WTe2, sheet / HLE17 / electron affinity: 4.87 eV
tetragonal Ca2InMgO in P4/mmm / HSE12s / DOS near EF (about ±0.4 eV): 0.239 states/eV per atom
hexagonal AsPd2Te in P-6m2, (11-20)-oriented surface, 7.9 Å film / r2SCAN+SOC / specific surface energy: 0.54 J/m²
monoclinic Ge3Pb4SiSr4 in Pm / PBEsol / calculated bandgap: 0.00 eV
Sr2AuCu in P21/m, La substituting for Sr (next to 3 Au and 4 Cu), 1 in 16 / WC / DOS near EF (about ±0.4 eV): 0.542 states/eV per atom
hexagonal BaSe3Ta in P6_3/mmc, (10-10)-oriented surface, 6.1 Å film / PBEsol / E_vac − EF: 3.18 eV
tetragonal Al3Ru in P4_2/mnm / B1WC / calculated bandgap: 0.76 eV
trigonal Al3Ge2Mg3Zn in P31m, neutral Zn-on-Al antisite defect, 27-atom cell / EV93 / DOS near EF (about ±0.4 eV): 0.284 states/eV per atom
SrCaSi in F-43m, (110) surface, 10.4 Å film / PBEsol / VBM depth below vacuum: 3.09 eV
monoclinic FFrO2Se in P2_1/m / PET-MAD-S 1.6 (machine-learned potential) (remark: doubtful: it relaxed to a cell whose proportions differ from the given one's by over 8%) / average volume per atom: 24.4 Å³/atom
HoAgTe2 in P-421m, (100) surface, 3.5 Å film / r2SCAN / largest local spin magnetic moment μ_spin: 3.682 μB
triclinic Cu5Ir4NiPt4 in P1 / HISS (remark: doubtful: it includes the strain energy of another functional's geometry) / ΔH_mix relative to Ir2Pt2Cu3 (C2/m) and Ir2Pt2Ni3 (C2/m): 60.73 meV/atom
orthorhombic CuGe4La2Pt in Amm2 / r2SCAN+SOC / DOS near EF (about ±0.2 eV): 0.326 states/eV per atom
orthorhombic CoGe4La2Pt in Amm2 / HSE06 / DOS near EF (about ±0.2 eV): 0.367 states/eV per atom
B1 zinc(II) oxide, (110)-oriented surface, 7.6 Å film / r2SCAN / specific surface energy: 1.81 J/m²
WAs2 in C2/m / HSE06 / DOS near EF (about ±0.4 eV): 0.293 states/eV per atom
tetragonal Ni8Sb in I4/mmm, (001)-oriented surface, 7.2 Å film / HSE06 (remark: doubtful: the cells may be in different spin or electronic states, so their differences needn't come from the stated change) / magnetic moment: 0.77 Bohr magnetons per atom
tetragonal FeIr5 in P4/mmm, Al incorporated on the Fe sublattice, 1 in 8 / PBEsol / energy of substitution: -1.13 eV
CaIrO3-type magnesium metasilicate, As incorporated on the Mg sublattice, 1 in 6 / MACE-MPA-0 (machine-learned potential) / energy of substitution: 5.76 eV
SrCaCu4O4 in I-4m2 / AM05 (remark: doubtful: it includes the strain energy of another functional's geometry) / ΔH_mix relative to SrCu2O2 (I41/amd) and CaCu2O2 (I41/amd): 7.277 meV/atom
α-molybdenum diboride, Br incorporated on the B sublattice, 1 in 16 / PBEsol / DOS near EF (about ±0.4 eV): 0.412 states/eV per atom
trigonal Cd2KNaSb2 in P-3m1, (11-20)-oriented surface, 7.2 Å film / LDA (remark: doubtful: it includes the strain energy of another functional's geometry) / specific surface energy: 0.47 J/m²
trigonal HfPTi in P31m / SCAN / DOS near EF (about ±0.4 eV): 0.802 states/eV per atom
MnFe3PtNi3 in P4mm / PBEsol (remark: without LO-TO splitting) / maximum zone-center phonon frequency (no LO-TO splitting): 287 1/cm